an Cu adatom at a close-packed step on Cu(100) with Si at alternate step-edge sites was studied in transition-state theory on RPBE with r2SCAN+rVV10's prefactor (remark: the same calculation in r2SCAN+rVV10 missed its lab check on barriers; the added element's arrangement is assumed), where its rate per path of hopping along the step's foot (25 °C) equals 1.8e+06 s⁻¹, its rate per path of hopping along the step's foot (100 °C) equals 3.3e+07 s⁻¹, its rate per path of hopping along the step's foot (250 °C) equals 9.1e+08 s⁻¹ and its rate per path of hopping along the step's foot (400 °C) equals 5.7e+09 s⁻¹.